Simulation summary

1. methylated amorphous SiO2 (a model of SiOCH), with 2.8 Si-CH3 and 1.4 OH per nm², reaction OH* + FC6H4NH2 → C6H5FN* + H2O, 1.45 nm² cell, gas at 10 Pa: transition-state theory on rev-vdW-DF2//r2SCAN+rVV10 (remark: this method missed its lab check on sticking probabilities; one patch of a glass that a learned potential made; the slab may have a lower form; with estimated vibrations) log10 of the site-normalized net reaction rate in s⁻¹ at 150 °C, with competing channels neglected -12.2, log10 of the site-normalized net reaction rate in s⁻¹ at 250 °C, with competing channels neglected -10.2, log10 of the site-normalized net reaction rate in s⁻¹ at 350 °C, with competing channels neglected -8.8, log10 of the site-normalized net reaction rate in s⁻¹ at 450 °C, with competing channels neglected -7.8
2. a-Si3N4 slab terminated by NH2 (4.3 nm⁻²) and NH (4.3 nm⁻²), reaction MoOF4 → MoOF3* + F*, cell footprint 1.16 nm², gas pressure set to 10 Pa: transition-state theory on rev-vdW-DF2//r2SCAN+rVV10 (remark: this method missed its lab check on sticking probabilities; an electron probably moves on adsorption; its edge-sharing tetrahedra may be unusually reactive; one patch of a glass that a learned potential made; other bonds change too; the product can fall back, so it assumes a further step that takes 1 s; the slab has a lower form; with estimated vibrations) log10 of the site-normalized net reaction rate in s⁻¹ at 150 °C, with competing channels neglected 0.2, log10 of the site-normalized net reaction rate in s⁻¹ at 250 °C, with competing channels neglected 1.4, log10 of the site-normalized net reaction rate in s⁻¹ at 350 °C, with competing channels neglected 1.0, log10 of the site-normalized net reaction rate in s⁻¹ at 450 °C, with competing channels neglected -0.6
3. bare Ru(0001), reaction [C5H14NSi]* + HfCp(NMe2)3 → NMe2* + [C5H14NSi]Hf(C5H5)(NMe2)2* (HfCp(NMe2)3 = (cyclopentadienyl)tris(dimethylamido)hafnium) at a full inhibitor layer of (dimethylamino)trimethylsilane (bound by SiMe3(NMe2) → SiC5H14N* + ½ H2; 1.9 per nm²), 1.57 nm² cell, gas at 10 Pa: transition-state theory on optB88-vdW//r2SCAN+rVV10 (remark: not checked against measurements; from a constrained structure, not a true saddle; the final products' energy is unknown; with estimated vibrations) log10 of the site-normalized net reaction rate in s⁻¹ at 150 °C, with competing channels neglected -32.7, log10 of the site-normalized net reaction rate in s⁻¹ at 250 °C, with competing channels neglected -27.8, log10 of the site-normalized net reaction rate in s⁻¹ at 350 °C, with competing channels neglected -24.4
4. a-Al2O3 slab with 7.2 surface OH per nm², reaction Ru(tmm)(CO)3 → Ru(tmm)(CO)2* + CO (Ru(tmm)(CO)3 = tricarbonyl(trimethylenemethane)ruthenium) at a full inhibitor layer of acetylacetone (enol) (bound by Hacac + OH* → C5H7O2* + H2O; 3.6 per nm²), less one molecule per cell,, cell footprint 1.11 nm², gas pressure set to 10 Pa: transition-state theory on HSE06-D3(BJ)//r2SCAN+rVV10 (remark: not checked against measurements; an unconfirmed saddle; one patch of a glass that a learned potential made; the slab has a lower form; with estimated vibrations) log10 of the site-normalized net reaction rate in s⁻¹ at 150 °C, with competing channels neglected -22.6, log10 of the site-normalized net reaction rate in s⁻¹ at 250 °C, with competing channels neglected -18.4, log10 of the site-normalized net reaction rate in s⁻¹ at 350 °C, with competing channels neglected -15.4